Calculated properties

| compound | system | method | remark | stable charge across the gap of amorphous In3GaZn2O8 [e] |
|---|---|---|---|---|
| near-interface Ga_Hf in an a-HfO$_2$/a-In$_3$GaZn$_2$O$_8$ stack | distance to interface 1 = 1.4 Å, in a-HfO$_2$, O coordination number 6 | r2SCAN | one site in one model; shallow levels aren't counted | -1 |